Relaxed structures from a DFT study of Sn on Si's site at the Si core of the 90° Shockley partial in SiC (F-43m)

They can include metastable forms and reference structures, such as a clean host or a free molecule. Learned potentials proposed many of the starting structures, and made any amorphous part.

The defect in the dipole's cell (C288Si287Sn, charge +2), relaxed in r2SCAN:
576
Lattice="15.0888 -15.1411 0.0158 16.9147 15.1411 -0.0209 0 0 12.3218" pbc="T T T"
Si 17.451 -12.28 0.015
C 12.055 -10.418 0.01
C 17.394 -10.395 0.01
Si 13.835 -9.781 0.01
C 8.443 -7.887 0.017
Si 20.903 -7.243 0.005
C 20.926 -5.374 0.005
Si 22.7 -4.78 0.021
Si 6.599 -4.711 0.01
C 22.753 -2.897 0.021
C 27.846 -2.916 0.006
C 6.532 -2.809 0.01
Si 2.873 -2.2 0.012
Si 8.338 -2.19 0.017
C 2.611 -0.31 0.031
Si 0.801 0.322 0.002
C 27.269 2.156 0.004
C 5.877 2.265 0.004
Si 29.043 2.826 -0.006
C 18.151 4.734 -0.002
C 23.549 4.68 0.027
C 7.572 4.821 -0.002
C 12.851 4.757 0
Si 25.352 5.323 0.004
Si 14.628 5.377 -0.002
Si 19.951 5.353 0.002
C 9.341 7.249 0
C 14.632 7.251 0.003
C 19.966 7.252 0.001
Si 11.106 7.86 0.018
Si 16.4 7.886 -0.002
Si 21.755 7.881 0.006
C 11.082 9.718 0.046
C 16.363 9.773 -0.005
C 21.732 9.786 -0.003
Si 12.829 10.358 0.004
Si 18.127 10.406 -0.008
C 18.033 12.296 -0.015
Si 14.471 12.907 -0.018
C 7.89 -0.338 0.145
Si 6.011 0.382 0.063
Si 23.545 2.754 0.063
Si 24.524 -2.321 0.168
C 25.058 -0.499 0.604
C 26.591 -0.494 1.315
C 13.053 -12.938 1.547
C 14.738 -10.407 1.549
C 20.027 -10.355 1.54
Si 16.502 -9.769 1.55
C 11.131 -7.893 1.547
C 16.491 -7.884 1.545
C 21.771 -7.864 1.547
Si 12.93 -7.261 1.546
Si 18.259 -7.247 1.545
C 12.966 -5.356 1.542
C 18.292 -5.367 1.541
C 7.549 -5.309 1.548
Si 9.369 -4.699 1.525
Si 14.773 -4.736 1.54
Si 20.066 -4.747 1.544
C 20.149 -2.866 1.536
C 9.414 -2.772 1.49
C 14.877 -2.839 1.537
Si 11.304 -2.19 1.512
Si 16.699 -2.207 1.532
C 22.172 -0.38 1.485
C 11.61 -0.288 1.52
C 16.932 -0.319 1.516
Si 13.481 0.349 1.527
Si 18.765 0.313 1.492
Si 30.171 0.31 1.511
C 3.256 2.234 1.539
C 13.627 2.225 1.532
C 18.958 2.2 1.523
C 8.416 2.341 1.537
Si 20.796 2.804 1.53
Si 4.967 2.925 1.532
Si 15.426 2.855 1.533
C 15.489 4.736 1.538
C 20.845 4.708 1.54
C 26.244 4.662 1.538
C 10.209 4.775 1.539
Si 6.685 5.432 1.528
Si 11.983 5.38 1.546
Si 17.275 5.369 1.537
C 22.666 7.247 1.549
C 17.288 7.258 1.539
Si 13.746 7.873 1.546
Si 19.07 7.888 1.539
C 13.713 9.747 1.547
C 19.041 9.785 1.535
Si 15.462 10.394 1.535
Si 20.819 10.423 1.536
C 15.372 12.279 1.523
Si 17.108 12.928 1.524
C 16.888 14.82 1.519
Si 14.811 -12.296 1.552
Si 11.131 -9.812 1.552
Si 23.545 -7.282 1.552
Si 7.543 -7.246 1.559
C 23.542 -5.439 1.558
Si 25.292 -4.833 1.624
C 3.824 -2.817 1.558
Si 21.926 -2.269 1.551
Si 26.966 -2.328 1.553
Si 5.601 -2.157 1.57
C 5.281 -0.262 1.614
Si 3.44 0.349 1.567
Si 8.384 0.536 1.63
Si 26.269 2.723 1.551
Si 10.191 2.93 1.556
Si 22.654 5.323 1.566
C 11.984 7.238 1.555
C 25.264 -2.993 1.714
C 24.384 2.106 1.655
Si 23.922 0.232 1.867
C 19.546 -0.334 3.048
C 29.279 -0.338 3.011
Si 21.343 0.27 3.014
Si 27.401 0.263 2.962
C 15.713 -12.926 3.092
Si 17.455 -12.279 3.098
C 12.051 -10.428 3.088
C 17.392 -10.399 3.091
Si 13.832 -9.786 3.088
Si 19.141 -9.749 3.091
C 8.443 -7.892 3.096
C 13.824 -7.89 3.084
C 19.129 -7.882 3.086
Si 10.239 -7.251 3.087
Si 15.607 -7.258 3.084
Si 20.89 -7.26 3.087
C 15.646 -5.367 3.079
C 20.901 -5.408 3.086
C 10.261 -5.323 3.078
Si 22.669 -4.839 3.091
Si 6.652 -4.656 3.094
Si 12.081 -4.716 3.081
Si 17.432 -4.735 3.079
C 22.676 -3.016 3.087
C 27.849 -2.904 3.101
C 12.157 -2.803 3.077
C 17.535 -2.847 3.072
C 6.652 -2.669 3.093
Si 2.863 -2.2 3.091
Si 8.601 -2.153 3.064
Si 14.019 -2.203 3.075
Si 19.327 -2.221 3.072
C 2.616 -0.307 3.094
C 9.144 -0.31 3.051
C 14.255 -0.312 3.076
Si 0.812 0.323 3.075
Si 16.098 0.327 3.063
Si 10.878 0.362 3.109
C 11.014 2.237 3.074
C 16.277 2.212 3.068
C 21.657 2.156 3.092
C 27.244 2.161 3.064
C 5.812 2.37 3.086
Si 18.087 2.842 3.067
Si 29.032 2.814 3.06
Si 12.793 2.865 3.082
Si 7.549 3.005 3.079
C 12.842 4.736 3.082
C 18.156 4.735 3.074
C 23.545 4.678 3.127
C 7.57 4.832 3.067
Si 25.352 5.318 3.086
Si 9.34 5.411 3.08
Si 14.619 5.367 3.081
Si 19.957 5.356 3.08
C 14.627 7.244 3.083
C 9.338 7.256 3.082
C 19.976 7.263 3.078
Si 11.107 7.853 3.101
Si 16.396 7.883 3.079
Si 21.771 7.898 3.085
C 11.091 9.701 3.128
C 16.36 9.769 3.075
C 21.763 9.827 3.076
Si 12.827 10.36 3.093
Si 18.123 10.404 3.073
C 18.026 12.294 3.065
Si 14.465 12.916 3.055
Si 5.991 0.528 3.172
Si 23.534 2.754 3.184
Si 24.358 -2.345 3.266
C 23.845 -0.512 3.729
Si 8.137 0.517 4.346
C 22.305 -0.5 4.401
C 26.735 -0.381 4.547
C 13.038 -12.941 4.623
Si 14.804 -12.301 4.63
C 14.733 -10.411 4.63
C 20.025 -10.355 4.642
Si 11.151 -9.792 4.63
Si 16.498 -9.772 4.631
C 11.144 -7.887 4.623
C 16.487 -7.886 4.626
C 21.773 -7.866 4.63
Si 12.936 -7.257 4.622
Si 23.545 -7.275 4.64
Si 7.544 -7.246 4.637
Si 18.255 -7.249 4.625
C 12.973 -5.356 4.614
C 18.286 -5.372 4.622
C 23.544 -5.424 4.644
C 7.551 -5.31 4.633
Si 20.059 -4.758 4.622
Si 9.37 -4.693 4.632
Si 14.777 -4.734 4.617
C 20.134 -2.887 4.617
C 3.814 -2.827 4.623
C 9.412 -2.759 4.639
C 14.883 -2.841 4.608
Si 21.907 -2.325 4.608
Si 26.961 -2.272 4.631
Si 5.581 -2.154 4.627
Si 11.307 -2.166 4.645
Si 16.699 -2.205 4.61
C 16.93 -0.318 4.6
Si 3.422 0.344 4.639
Si 13.453 0.34 4.638
Si 18.742 0.317 4.591
Si 30.149 0.308 4.571
C 3.25 2.233 4.627
C 13.64 2.221 4.615
C 18.946 2.206 4.61
C 8.427 2.327 4.582
Si 20.776 2.819 4.616
Si 26.34 2.802 4.636
Si 4.963 2.924 4.639
Si 10.195 2.917 4.612
Si 15.429 2.851 4.612
C 15.493 4.736 4.617
C 20.838 4.719 4.624
C 26.28 4.705 4.621
C 10.211 4.773 4.612
Si 22.647 5.335 4.647
Si 6.687 5.423 4.616
Si 11.984 5.378 4.627
Si 17.277 5.367 4.616
C 11.985 7.238 4.637
C 17.289 7.256 4.617
C 22.664 7.254 4.629
Si 13.748 7.871 4.626
Si 19.071 7.885 4.619
C 13.716 9.742 4.626
C 19.039 9.781 4.612
Si 15.462 10.396 4.614
Si 20.816 10.418 4.614
C 15.37 12.285 4.601
Si 17.108 12.93 4.602
C 16.886 14.822 4.586
Si 25.301 -4.822 4.682
C 25.278 -2.973 4.738
C 5.199 -0.274 4.665
C 11.612 -0.276 4.674
C 24.557 2.139 4.74
Si 24.989 0.258 4.952
C 7.8 -0.302 5.985
Si 21.515 0.261 6.043
C 10.281 -5.354 6.149
C 12.204 -2.833 6.148
Si 8.319 -2.173 6.104
Si 19.337 -2.217 6.148
C 14.318 -0.317 6.141
C 19.631 -0.335 6.094
C 29.363 -0.341 6.128
Si 16.109 0.325 6.138
Si 27.567 0.262 6.081
C 21.689 2.158 6.134
Si 18.085 2.846 6.15
Si 7.577 2.947 6.138
C 7.575 4.797 6.143
C 18.034 12.298 6.145
Si 14.471 12.907 6.143
C 15.708 -12.927 6.172
Si 17.45 -12.281 6.178
C 12.055 -10.42 6.173
C 17.392 -10.396 6.173
Si 13.835 -9.782 6.172
Si 19.139 -9.733 6.172
C 8.444 -7.89 6.177
C 13.823 -7.885 6.166
C 19.134 -7.863 6.167
Si 10.245 -7.261 6.163
Si 15.606 -7.255 6.166
Si 20.9 -7.239 6.166
C 15.644 -5.363 6.161
C 20.925 -5.371 6.167
Si 22.699 -4.779 6.182
Si 6.599 -4.711 6.172
Si 12.095 -4.73 6.156
Si 17.432 -4.732 6.161
C 22.753 -2.896 6.182
C 27.847 -2.916 6.167
C 6.524 -2.814 6.165
C 17.536 -2.842 6.153
Si 2.875 -2.2 6.172
Si 14.043 -2.202 6.151
C 2.626 -0.31 6.185
Si 0.809 0.322 6.161
Si 6.036 0.368 6.191
C 16.281 2.213 6.151
C 27.269 2.155 6.166
C 5.869 2.26 6.159
C 11.078 2.353 6.151
Si 23.545 2.753 6.224
Si 29.043 2.825 6.156
Si 12.833 2.908 6.155
C 18.154 4.735 6.158
C 23.548 4.679 6.188
C 12.868 4.769 6.163
Si 25.352 5.322 6.164
Si 9.341 5.398 6.153
Si 14.634 5.384 6.16
Si 19.951 5.354 6.163
C 9.338 7.247 6.159
C 14.637 7.258 6.164
C 19.966 7.252 6.161
Si 11.104 7.858 6.18
Si 16.402 7.89 6.159
Si 21.755 7.881 6.166
C 11.082 9.717 6.207
C 16.365 9.776 6.155
C 21.731 9.785 6.156
Si 12.828 10.358 6.165
Si 18.128 10.408 6.153
Si 24.524 -2.321 6.329
Si 10.943 0.507 6.262
C 25.057 -0.499 6.765
Si 8.84 0.501 7.287
C 26.591 -0.493 7.476
C 9.421 -2.785 7.59
C 22.17 -0.38 7.646
C 13.054 -12.938 7.709
Si 14.812 -12.296 7.714
C 14.738 -10.407 7.712
C 20.028 -10.362 7.699
Si 11.131 -9.812 7.714
Si 16.502 -9.769 7.712
C 11.131 -7.894 7.71
C 16.49 -7.883 7.707
C 21.772 -7.868 7.7
Si 12.93 -7.262 7.707
Si 23.544 -7.282 7.711
Si 7.544 -7.246 7.718
Si 18.258 -7.245 7.707
C 12.968 -5.358 7.703
C 18.29 -5.365 7.703
C 23.542 -5.439 7.718
C 7.55 -5.311 7.705
Si 9.372 -4.699 7.66
Si 14.774 -4.734 7.702
Si 20.065 -4.746 7.706
C 20.147 -2.864 7.697
C 3.825 -2.82 7.717
C 14.881 -2.839 7.698
Si 21.924 -2.268 7.711
Si 26.966 -2.328 7.714
Si 5.605 -2.162 7.726
Si 11.344 -2.164 7.666
Si 16.702 -2.203 7.692
C 11.799 -0.301 7.693
C 16.945 -0.317 7.675
Si 3.461 0.344 7.722
Si 13.534 0.333 7.686
Si 18.769 0.314 7.652
Si 30.176 0.311 7.672
C 3.258 2.229 7.7
C 13.654 2.223 7.692
C 18.961 2.201 7.684
C 8.456 2.307 7.651
Si 26.269 2.723 7.712
Si 20.797 2.805 7.691
Si 4.972 2.914 7.687
Si 15.435 2.856 7.693
Si 10.205 2.956 7.684
C 15.498 4.74 7.698
C 20.846 4.709 7.701
C 26.244 4.662 7.7
C 10.219 4.799 7.701
Si 22.654 5.323 7.727
Si 6.687 5.425 7.675
Si 11.992 5.389 7.702
Si 17.279 5.371 7.698
C 11.989 7.247 7.716
C 22.666 7.247 7.709
C 17.291 7.26 7.699
Si 13.75 7.878 7.705
Si 19.072 7.889 7.699
C 13.715 9.752 7.708
C 19.041 9.785 7.696
Si 15.464 10.397 7.696
Si 20.819 10.422 7.696
C 15.374 12.281 7.684
Si 17.112 12.929 7.685
C 16.898 14.821 7.68
Si 25.292 -4.832 7.784
C 5.31 -0.272 7.762
C 24.384 2.106 7.816
C 25.264 -2.992 7.874
Si 23.92 0.233 8.027
C 9.229 -0.391 8.907
Si 27.402 0.263 9.123
Si 13.832 -9.786 9.25
Si 19.145 -9.753 9.248
C 13.823 -7.889 9.247
C 19.131 -7.884 9.247
Si 15.606 -7.257 9.246
Si 20.892 -7.264 9.244
Si 10.236 -7.243 9.247
C 15.645 -5.365 9.242
C 20.902 -5.41 9.246
C 10.256 -5.308 9.235
Si 6.653 -4.655 9.25
Si 12.082 -4.717 9.239
Si 17.431 -4.733 9.242
C 22.675 -3.016 9.248
C 12.165 -2.812 9.239
C 17.534 -2.845 9.236
C 6.657 -2.677 9.244
Si 8.62 -2.161 9.153
Si 14.031 -2.198 9.237
Si 19.327 -2.219 9.235
C 14.316 -0.311 9.243
C 19.546 -0.332 9.213
C 29.281 -0.337 9.171
Si 0.823 0.323 9.237
Si 10.925 0.343 9.175
Si 16.125 0.327 9.231
Si 21.342 0.271 9.177
C 11.019 2.237 9.217
C 16.286 2.214 9.233
C 27.244 2.161 9.225
C 5.826 2.349 9.238
Si 18.092 2.844 9.229
Si 29.032 2.815 9.222
Si 12.798 2.865 9.223
Si 7.571 2.989 9.184
C 12.849 4.74 9.24
C 18.159 4.736 9.236
C 7.573 4.829 9.204
Si 25.352 5.32 9.247
Si 9.342 5.42 9.232
Si 14.624 5.37 9.237
Si 19.958 5.357 9.241
C 14.631 7.247 9.243
C 9.338 7.264 9.242
C 19.977 7.263 9.239
Si 16.399 7.885 9.239
Si 21.772 7.898 9.245
C 16.362 9.771 9.236
C 21.764 9.825 9.236
Si 18.125 10.405 9.234
C 18.03 12.296 9.226
Si 14.467 12.917 9.216
C 15.717 -12.927 9.254
Si 17.46 -12.283 9.259
C 12.051 -10.426 9.251
C 17.395 -10.401 9.253
C 8.442 -7.89 9.257
Si 22.669 -4.84 9.252
C 27.85 -2.901 9.262
Si 2.87 -2.203 9.251
C 2.637 -0.308 9.258
Si 5.953 0.496 9.337
C 21.658 2.157 9.254
Si 23.534 2.755 9.345
C 23.546 4.679 9.288
Si 11.109 7.858 9.261
C 11.092 9.705 9.289
Si 12.829 10.363 9.253
Si 24.357 -2.345 9.426
C 23.844 -0.512 9.89
Sn 8.198 0.46 10.485
C 22.305 -0.5 10.563
C 26.735 -0.381 10.707
Si 30.15 0.308 10.731
C 8.443 2.5 10.75
Si 10.201 2.957 10.738
C 16.889 14.822 10.745
C 13.039 -12.941 10.784
Si 14.805 -12.301 10.79
C 14.734 -10.411 10.791
C 20.032 -10.361 10.799
Si 11.149 -9.788 10.791
Si 16.5 -9.772 10.79
C 11.141 -7.878 10.785
C 16.488 -7.887 10.787
C 21.777 -7.87 10.787
Si 12.935 -7.255 10.785
Si 18.256 -7.251 10.785
Si 23.547 -7.273 10.8
Si 7.544 -7.244 10.797
C 12.97 -5.354 10.778
C 18.286 -5.373 10.783
C 23.544 -5.423 10.805
C 7.55 -5.306 10.793
Si 20.06 -4.761 10.783
Si 25.302 -4.821 10.843
Si 9.362 -4.678 10.789
Si 14.775 -4.734 10.78
C 20.135 -2.889 10.778
C 3.817 -2.831 10.786
C 14.882 -2.84 10.776
C 9.397 -2.722 10.799
Si 21.908 -2.325 10.77
Si 26.961 -2.271 10.791
Si 5.588 -2.165 10.789
Si 11.302 -2.185 10.79
Si 16.701 -2.205 10.776
C 11.618 -0.293 10.777
C 16.936 -0.317 10.775
Si 3.421 0.339 10.82
Si 13.497 0.347 10.768
Si 18.746 0.318 10.76
C 3.259 2.229 10.791
C 13.631 2.224 10.774
C 18.947 2.206 10.774
Si 20.777 2.819 10.779
Si 26.34 2.803 10.797
Si 4.974 2.917 10.788
Si 15.431 2.855 10.771
C 15.491 4.737 10.778
C 20.839 4.719 10.786
C 26.28 4.707 10.782
C 10.231 4.801 10.769
Si 22.648 5.336 10.809
Si 6.695 5.417 10.765
Si 11.992 5.394 10.778
Si 17.277 5.368 10.777
C 11.993 7.248 10.797
C 17.289 7.256 10.779
C 22.664 7.256 10.791
Si 13.752 7.876 10.784
Si 19.071 7.885 10.779
C 13.719 9.745 10.787
C 19.039 9.78 10.774
Si 15.464 10.398 10.775
Si 20.816 10.416 10.774
C 15.372 12.286 10.762
Si 17.11 12.93 10.763
C 25.279 -2.972 10.899
C 5.202 -0.285 10.86
C 24.558 2.14 10.901
Si 24.989 0.258 11.113
Si 21.516 0.261 12.206
Si 27.567 0.262 12.241
C 15.709 -12.927 12.333
Si 19.142 -9.734 12.329
C 13.823 -7.885 12.327
C 19.136 -7.865 12.326
Si 10.241 -7.253 12.326
Si 15.607 -7.256 12.327
C 15.644 -5.364 12.322
C 10.271 -5.334 12.316
Si 12.09 -4.729 12.319
Si 17.433 -4.733 12.322
C 12.186 -2.826 12.314
C 17.537 -2.844 12.316
Si 14.033 -2.208 12.315
Si 19.339 -2.219 12.31
C 14.279 -0.315 12.313
C 19.633 -0.337 12.259
C 29.362 -0.341 12.287
Si 16.099 0.325 12.307
Si 11.083 0.511 12.301
C 16.271 2.212 12.314
C 21.689 2.158 12.296
C 11.016 2.314 12.308
Si 18.082 2.845 12.312
Si 12.823 2.902 12.313
Si 7.573 2.985 12.302
Si 9.344 5.403 12.312
